Q: What does r²SCAN give for a Ge vacancy near the interface of HfO$_2$/SiO$_2$ on Si$_{0.75}$Ge$_{0.25}$(001) pseudomorphically strained to Si (7.3 Å into the Si0.75Ge0.25 from interface 4, the lower (001) face of Si0.75Ge0.25 against SiO2, at a site bonded to 1 Ge + 3 Si) (remark: one site in one model; one charge is only metastable; a nearby site is lower; a lower state of another sort isn't counted; the defect moves or rebonds away from this site; not converged with the cell's size; the same calculation in HSE06 missed its lab check)?
A: The transition level above valence band of Si0.75Ge0.25 (+1/0) is -0.17 eV.

Q: What does HSE06 on r2SCAN+rVV10 geometries give for ZrO$_2$ in the polar orthorhombic Pca2_1 structure with Se substituted on 1.56% of the anion sites (stress-free, Zr32O63Se cell, lowest unconstrained path found for polarization reversal in 32 formula units) (remark: not checked against measurements)?
A: The switching barrier is 42.2 meV per formula unit.

Task: estimate the PBE0-D3(BJ)//ωB97X-D3(BJ) result for the gas-phase ion-pair formation e⁻ + Co(CO)2(NO)(thf) → Co(CO)2(thf)⁺ + NO⁻ + e⁻ (thf: tetrahydrofuran) (remark: not checked against measurements).
Answer: thermochemical threshold energy at 0 K 7.39 eV

Task: estimate the rev-vdW-DF2 result for the band of the O-H stretch of OH bonded to Si (2 modes per cell) at the reacting site after the step O-H* + O-HfBr3* → (O)2HfBr2* + HBr (earlier: HfBr4 binds at O-H and loses Br as HBr) on amorphous SiO$_2$ slab bearing 4.1 OH per square nanometer of surface (1.5 nm² cell) (remark: not checked against measurements; one small patch, and a learned potential made the glass; the product may have lower forms).
Answer: infrared intensity (per cell, field normal to the surface) 28 km/mol

Task: estimate the ωB97X-D3(BJ) result for the gas-phase conversion of Rh(CH$_2$CHCH$_2$)(CO)$_2$ to Rh(CH$_3$CH$_2$O)(CO)$_2$ via protonolysis by CH$_3$CH$_2$OH with release of CH$_3$CHCH$_2$.
Answer: H-C distance (new bond in the second product) 1.10 Å and H-C Mayer bond order (new bond in the second product) 0.96

Q: What does RPBE//r2SCAN+rVV10 give for the removal of one surface atom as ZrI(g) on I-covered ZrN(100) at a coverage of 9.5 I atoms/nm², starting from the clean surface (0.84 nm² cell) (remark: not checked against measurements; an upper bound)?
A: The removal energy (at the easiest site found, with any ligands taken from the surface) is 5.13 eV.

Task: estimate the HISS result for Ge_db + Cl (site back-bonded to three Ge) near the interface of a GeO$_2$ film on a Ge(001) substrate (0.8 Å into the Ge from interface 1) (remark: one site in one model; the site was built around H, so may be tight; a lower structure may be missing; not checked against measurements).
Answer: binding energy (positive if bound) relative to a free Cl atom (charge 0 before and after) 2.83 eV, binding energy (positive if bound) relative to a free Cl atom (Fermi level at the VBM of Ge) 2.83 eV, binding energy (positive if bound) relative to a free Cl atom (Fermi level at mid-gap of Ge) 2.68 eV and binding energy (positive if bound) relative to a free Cl atom (Fermi level at the CBM of Ge) 2.22 eV

Task: estimate the one-shot HSE06 on r2SCAN+rVV10 orbitals and geometries result for a free-standing ZrO$_2$ slab (parent phase: monoclinic P21/c, orientation: (001), cation layers: 6) (2×1 cell, bare, doped with 2 Gd for Zr and 1 O vacancy per 54 Å² cell, dopants in the outermost cation layer) (remark: not checked against measurements).
Answer: solution energy (taking up bixbyite Gd2O3 and giving off monoclinic ZrO2) -0.037 eV per Gd

Q: What does harmonic transition-state theory on rev-vdW-DF2 give for the reaction Si2H6* + Cl* → SiH3SiH2* + HCl* on Si-terminated MnP-type RhSi(011) (axes b < a < c) precovered with 8.8 Cl per nm² (1.58 nm² cell) (remark: this method missed its lab check on clean surfaces' barriers; an adsorbed state may be short-lived; a lower minimum lies just before the saddle; DFT didn't follow the whole path)?
A: The log10 of the forward rate constant in s⁻¹ (200 °C, per site at unit coverages) is 4.5, the log10 of the forward rate constant in s⁻¹ (300 °C, per site at unit coverages) is 5.5 and the log10 of the forward rate constant in s⁻¹ (400 °C, per site at unit coverages) is 6.3.

Q: What does harmonic transition-state theory on r2SCAN+rVV10//rev-vdW-DF2 give for the reaction Ti(CH3CH(CH3)O)(NH3)* → Ti(CH3CH(CH3)OH)(NH2)* on N/Ti-terminated TiN(100) (remark: the same calculation in rev-vdW-DF2 missed its lab check on barriers)?
A: The log10 of the backward rate constant in s⁻¹ (300 °C) is 10.5.

Task: estimate the r2SCAN+rVV10 result for the band of the antisymmetric deformation of CH3 bonded to C (4 modes per cell) at the reacting site after the step Ru(dmbd)(CO)3 → Ru(dmbd)(CO)2* + CO* (dmbd = 2,3-dimethylbutadiene) on bare W(110) (1.1 nm² cell) (remark: such values missed their lab check in r2SCAN+rVV10; the product may have lower forms).
Answer: harmonic wavenumber (intensity-weighted mean) 1476 cm-1 and harmonic wavenumber with D in place of H 1056 cm-1

Task: estimate the r2SCAN+rVV10 result for the etch step (*Si)3Si• + CF3I(g) → (*Si)3SiI + CF3(g) (the dangling bond taking I from CF3I) on H/Si(111) at a coverage of one H on every top-layer Si atom (1.15 nm² cell) (remark: for a side route, as the step probably has no barrier).
Answer: change in the cell's outward dipole (at the transition state, from the surface before the step) -0.04 e Å, Hirshfeld charge of the reacting Si atom (at the transition state) 0.02 e, Hirshfeld charge of the reacting C atom (at the transition state) 0.23 e and Hirshfeld charge of the reacting I atom (at the transition state) 0.09 e